Calculated properties

HfSe₂Te₆Zr₃ [P2/m] / rev-vdW-DF2 / DOS within ~0.4 eV of E_F: 0.304 states/eV per atom
MgNiZn10 [Imm2], on the lattice of NiPdZn10 / r²SCAN / DOS within ~0.4 eV of E_F: 0.198 states/eV per atom
GeSe₁₀W₄ [P3̄m1] / MGGAC / DOS within ~0.4 eV of E_F: 0.403 states/eV per atom
Ni₂ScY₅Zn₄ [C2/m], ε_biax = +3% in the (001) plane / HSE06 / DOS within ~0.4 eV of E_F: 0.537 states/eV per atom / total energy per atom referenced to zero strain: 14.50 meV per atom / average in-plane stress (σ_xx + σ_yy)/2 (tensile > 0): 3.548 GPa
O₈U₃ [Cmmm], ε_biax = +0.75% in the (010) plane / PBEsol+SOC (remark: doubtful) / DOS within ~0.4 eV of E_F: 0.947 states/eV per atom / largest atomic spin magnetic moment: 0.434 Bohr magnetons / highest atom-resolved orbital moment m_L in absolute value: 0.648 Bohr magnetons
FePbTeO6 [P-31m] / LDA / DOS within ~0.4 eV of E_F: 0.334 states/eV per atom / spin polarisation of the electronic states near the Fermi level: -63.76 % / largest atomic spin magnetic moment: 1.767 Bohr magnetons
Fe₃SnU₂ [P6₃/mmc] / r²SCAN (remark: doubtful) / DOS within ~0.4 eV of E_F: 1.159 states/eV per atom / spin polarisation of the electronic states near the Fermi level: -37.51 % / largest atomic spin magnetic moment: 2.155 Bohr magnetons
HfZrTi2Nb4Ge4 [Amm2], +2% uniaxial strain along [100] / r²SCAN / DOS within ~0.4 eV of E_F: 0.544 states/eV per atom / total energy per atom referenced to zero strain: 5.949 meV per atom / uniaxial stress σ (positive in tension): 5.290 GPa